| Formula | Symmetry | Case | Functional | Remark | Result |
|---|---|---|---|---|---|
| Al4AsP3 | P3m1 | - | WC | - | orientationally averaged effective hole mass (harmonic average) 0.361 m_0 |
| K$_2$AgSb | Cmcm, no. 63 | ε = -2.25% along [100], all other strain components zero | HSE06 | - | calculated smallest valence-to-conduction band gap at the same k-point 1.939 eV; E$_{strain}$ 2.300 meV per atom; uniaxial stress (+ tensile, − compressive) -0.927 GPa |
| SnGe | P6$_3$mc, no. 186 | under uniaxial strain of -0.5% in the [0001] direction | PBEsol | - | mean atomic volume 28.5 Å³/atom |
| SrFe$_2$O$_6$ | P$\bar{3}$1m, no. 162 | - | PBEsol+U+SOC | not the ground state; doubtful | orientationally averaged effective hole mass (harmonic average) 2.118 m_0 |
| CuAl | Pm-3m | +0.8% biaxial strain in the (001) plane | rSCAN | doubtful: the k-mesh, or the interpolation on it, may be too coarse | E$_{strain}$ -1.603 meV per atom; average in-plane stress (tensile positive) -2.788 GPa |
| Be2F3I | Cm | - | r²SCAN+D3(BJ) | without LO-TO splitting | highest optical phonon frequency at Γ 1037 cm^-1 |
| Ag$_2$CdPbS$_2$Se$_2$ | Fmm2, no. 42 | sheared by +3.6% between the [100] and [010] axes | HSE12+SOC | - | E$_{strain}$ 0.829 meV per atom; τ$_{shear}$ 0.273 GPa |
| SrO$_4$I$_2$ | Ccce, no. 68 | - | rVV10 | - | calculated E$_{gap}$ 0.64 eV |